Computed values

- tetragonal (P42/nmc) HfO2 co-doped with Y on 12.5% and Ge on 6.25% of the cation sites, with compensating vacancies on 3.12% of the O sites, zero pressure, one Hf26Y4Ge2O62 SQS: r2SCAN+rVV10 (remark: the tetragonal cell is distorted, and is tetragonal only on average) mean Born effective charge of Y 3.94 e, mean Born effective charge of Hf 5.18 e, mean Born effective charge of Ge 3.86 e, mean Born effective charge of O -2.55 e